When a neutral Pd vacancy defect (Vac_Pd) in rhombohedral AlBaPd₂ (R-3m, rhombohedral) (pure-element reservoirs, 52-atom supercell) is calculated with DFT-HSE06 (remark: doubtful: it includes the strain energy of another functional's geometry), the formation enthalpy is 1.7 eV. When a neutral Ge vacancy defect (Vac_Ge) (site 2 of 7) in orthorhombic Ge₁₁Sn (Pmm2, orthorhombic) (supercell size: 24 atoms, chemical potential limit: Ge-rich) is calculated with DFT-r2SCAN (remark: doubtful), the formation enthalpy is 2.1 eV. When a neutral Ba vacancy defect (Vac_Ba) in rhombohedral BaCuGa₄Pt₂ (R-3m, rhombohedral) (pure-element reservoirs, 32-atom supercell) is calculated with SevenNet-l3i5 (machine-learned potential), the formation enthalpy is 2.1 eV. We ran DFT-PBEsol on a neutral Zn-on-Mg antisite (Zn_Mg) in monoclinic Cd₂MgSe₄Zn (Pm, monoclinic) (pure-element reservoirs, 32-atom supercell) and found that its formation enthalpy is 1.2 eV. We ran WC on a neutral In-on-Zn antisite (In_Zn) in cubic CoInZnZr (F-43m, cubic) (pure-element reservoirs, 32-atom supercell) (remark: doubtful: it includes the strain energy of another functional's geometry) and found that its formation enthalpy is 1.0 eV. When a neutral Ga vacancy in GaAl4N5 (Cm) (50-atom cell, from the pure elements) is calculated with DFT-HSE06, the formation enthalpy is 7.8 eV. We ran DFT-PBEsol on a neutral S-on-Hg antisite (S_Hg) in spinel mercury indium sulfide (pure-element reservoirs, 28-atom supercell) and found that its formation enthalpy is 1.8 eV. We ran N12 on a neutral Bi-on-In antisite (Bi_In) in rhombohedral BiHInRb (R3m, rhombohedral) (pure-element reservoirs, 32-atom supercell) (remark: doubtful: it includes the strain energy of another functional's geometry) and found that its formation enthalpy is 0.7 eV. When a neutral Co-on-Pt antisite (Co_Pt) in tetragonal CoFe₂Pt (I-4m2, tetragonal) (pure-element reservoirs, 36-atom supercell) is calculated with DFT-PBEsol, the formation enthalpy is 0.7 eV. When a neutral Hg-on-Se antisite (Hg_Se) (site 5 of 7) in triclinic Cd₅Hg₂Se₇ (P1, triclinic) (pure-element reservoirs, 28-atom supercell) is calculated with r2SCAN+D3(BJ)-ATM, the formation enthalpy is 3.2 eV. When a neutral Ag vacancy (site 1 of 2) in BaAg2GeSeTe3 (P1) (32-atom cell, from the pure elements) is calculated with DFT-HSE06 (remark: doubtful: it includes the strain energy of another functional's geometry), the formation enthalpy is 0.4 eV. We ran DFT (LDA) on a neutral Pb vacancy defect (Vac_Pb) in rhombohedral La₂O₆PbSn (R3, rhombohedral) (pure-element reservoirs, 40-atom supercell) (remark: doubtful: it includes the strain energy of another functional's geometry) and found that its formation enthalpy is 2.8 eV. When a neutral Ga vacancy defect (Vac_Ga) (site 2 of 6) in monoclinic Ga₆PSb₅ (Pm, monoclinic) (pure-element reservoirs, 24-atom supercell) is calculated with DFT-HSE06 (remark: doubtful: it includes the strain energy of another functional's geometry), the formation enthalpy is 3.3 eV. We ran mBEEF on a neutral Mg vacancy defect (Vac_Mg) in half-Heusler MgPtSn (pure-element reservoirs, 24-atom supercell) (remark: doubtful: it includes the strain energy of another functional's geometry) and found that its formation enthalpy is 2.5 eV. We ran DFT-r2SCAN on a neutral Ga vacancy defect (Vac_Ga) (5-fold site) in tetragonal AuBa₂Ga₃Ge₄ (P-4m2, tetragonal) (pure-element reservoirs, 30-atom supercell) and found that its formation enthalpy is 1.1 eV. We ran DFT-PBEsol on a neutral Cu-on-Ag antisite in MgAgCu2 (I-4m2) (32-atom cell, from the pure elements) and found that its formation enthalpy is 0.1 eV.